Calculated properties

r2SCAN run on CsS₃ (P1̄, no. 2) finished: computed smallest direct gap = 2.055 eV